Calculated properties

Task: estimate the harmonic transition-state theory on optB88-vdW//rev-vdW-DF2 result for the reaction Ir(cod)(Cp)* → Ir(cyclo[CCH2CH2CHCHCH2CH2CH])(Cp)* + H* on Ir(111) (cod: 1,5-cyclooctadiene) (remark: the same calculation in rev-vdW-DF2 missed its lab check on barriers).
Answer: log10 of the forward rate constant in s⁻¹ at 200 °C 7.0, log10 of the forward rate constant in s⁻¹ at 300 °C 7.9, log10 of the forward rate constant in s⁻¹ at 400 °C 8.5, log10 of the site-normalized backward rate constant in s⁻¹ at unit coverages, 300 °C -13.2 and log10 of the reaction probability per incident gas molecule at 300 °C 0.0

Task: estimate the harmonic transition-state theory on optB88-vdW//rev-vdW-DF2 result for the F-transfer step from adsorbed SiF<sub>2</sub>CH<sub>3</sub> to the Mo(110) surface, SiF<sub>2</sub>CH<sub>3</sub>* → SiFCH<sub>3</sub>* + F* (remark: the same calculation in rev-vdW-DF2 missed its lab check on barriers).
Answer: log10 of the forward rate constant in s⁻¹ at 200 °C 7.5, log10 of the forward rate constant in s⁻¹ at 300 °C 8.5, log10 of the forward rate constant in s⁻¹ at 400 °C 9.2 and log10 of the site-normalized backward rate constant in s⁻¹ at unit coverages, 300 °C 10.4

Task: estimate the harmonic transition-state theory on r²SCAN+rVV10//rev-vdW-DF2 result for the elementary step CCHCHC* + * → CHCHC* + C* on Ru(10-11) (remark: the same calculation in rev-vdW-DF2 missed its lab check on barriers).
Answer: log10 of the forward rate constant in s⁻¹ at 200 °C -1.9, log10 of the forward rate constant in s⁻¹ at 300 °C 0.8, log10 of the forward rate constant in s⁻¹ at 400 °C 2.6 and log10 of the site-normalized backward rate constant in s⁻¹ at unit coverages, 300 °C -3.1

Q: What does harmonic transition-state theory on rev-vdW-DF2 give for the Cl-transfer step from adsorbed Al(CH<sub>3</sub>)<sub>3</sub>Cl to the Rh(211) surface, Al(CH<sub>3</sub>)<sub>3</sub>Cl* → Al(CH<sub>3</sub>)<sub>3</sub>* + Cl* (remark: this method missed its lab check on barriers; a pose with a barely broken bond is lower; the saddle is mainly another motion than the bond's breaking; further bonds break past the saddle)?
A: The log10 of the forward rate constant in s⁻¹ at 200 °C is 10.9, the log10 of the forward rate constant in s⁻¹ at 300 °C is 11.3 and the log10 of the forward rate constant in s⁻¹ at 400 °C is 11.5.